transition-state theory on r²SCAN+rVV10 (no better than guessing on published processes) run on bare Mo(110) versus hydroxylated monoclinic ZrO₂(1̄11), with 4.5 bridging OH per nm², initial uptake of MoO2Cl2 after the inhibitor bis(dimethylamino)dimethylsilane (100 Pa; a layer with a one-molecule gap in each cell wherever it stays), precursor supplied at 10 Pa (remark: this method missed its lab check on sticking probabilities; first steps on ideal surfaces, not a film's selectivity; this approach missed its lab check on selectivity; uptake on Mo(110) is rough) finished: log10[uptake rate on Mo(110) / uptake rate on ZrO₂] at 250 °C = 0.0